First-principles data

We ran transition-state theory on ωB97M-V//r²SCAN+rVV10 on (2,4-dimethylpentadienyl)(ethylcyclopentadienyl)ruthenium adsorbed on methylated a-SiO2 representing SiOCH, with surface densities of 2.8 nm⁻² for Si-CH3 and 1.4 nm⁻² for OH (1.45 nm² cell, gas at 10 Pa) (remark: not checked against measurements; one patch of a glass that a learned potential made; the slab may have a lower form) and found that its log10 of the equilibrium fractional coverage by the intact molecule at 250 °C, ignoring reactions is -4.8.